First-principles data

NiCoLaAs₂ (#119); PBEsol+SOC; calculated electronic band gap 0.0 eV
Sn3GeO8 (P-4m2), +1% biaxial strain in the (110) plane; HSE06; calculated electronic band gap 2.7 eV
La₆AsPSe₄ (#12); OFR2; calculated electronic band gap 0.0 eV
ZnIrPt₂ (#65), in the unit cell of Pt₂NiZn; r²SCAN; calculated electronic band gap 0.0 eV